Calculated properties

Task: estimate the DFT (r2SCAN) result for F on O's site next to Ti on Mg's site in MgO (Fm-3m) (in its lowest form at each charge) (remark: not checked against measurements).
Answer: ΔV_rel (q = +1, EF = EV) 5.5 Å3 and trace of the relaxation volume tensor for q = +1, EF at the CBM 15.3 Å3

Q: What does binary-encounter-Bethe (BEB) theory on G0W0 levels//ωB97X-D3(BJ) give for gaseous CoOCl (name: chlorooxocobalt) (remark: not checked against measurements)?
A: The electron-impact ionisation rate coefficient for Maxwellian electrons at kT = 2 eV is 1.2e-16 m³/s, the electron-impact ionisation rate coefficient for Maxwellian electrons at kT = 3 eV is 1.2e-15 m³/s, the electron-impact ionisation rate coefficient for Maxwellian electrons at kT = 5 eV is 9e-15 m³/s and the electron-impact ionisation rate coefficient for Maxwellian electrons at kT = 10 eV is 5e-14 m³/s.